DFT results

diamond cubic Si [Fd-3m], C on Si's site next to interstitial Co, charge 0, spin 1/2, about C2v symmetry, nucleus: Si with 4 Si at 2.35 to 2.46 Å and 1 Co at 2.66 Å, 2.66 Å from the atom with the most spin, mean of 4 alike; HSE06 (remark: rough, as it's sensitive to the k-mesh; the isotropic part lacks core polarization); ²⁹Si Fermi contact term: -7.08 MHz; axial component b of the ²⁹Si hyperfine tensor (A∥ = a + 2b): 1.91 MHz